At the PBEsol level, In2GaAl2As5 in R3m shows an a-axis length of 4.129 Å, a c of 50.62 Å, a ρ of 4.851 g/cc, a mean nearest-neighbour distance of 2.487 Å, a shortest center-to-vertex distance in the Ga coordination polyhedron of 2.443 Å and a longest Ga bond length in the first coordination shell of 2.505 Å. At the PBE level, ZrSiC2 in P3m1, trigonal shows a calculated minimum direct energy gap of 1.174 eV. At the PBE level, GeO2 in I-4m2 (+1% biaxial strain in the (100) plane) shows a c of 5.170 Å, a ρ of 3.221 g/cc, a mean nearest-neighbour distance of 1.780 Å, a shortest center-to-vertex distance in the O coordination polyhedron of 1.778 Å, a longest O bond length in the first coordination shell of 1.786 Å and a (100) out-of-plane strain of -0.795 %. Experimentally, unstrained GeO2 (rutile, P42/mnm) has a density of 6.286 g/cm³ (293 K, X-ray). At the PBEsol level, MnCoPd3Ni3 in P-4m2 (+1% biaxial strain in the (001) plane) shows a volume of 12.5 Å³/atom.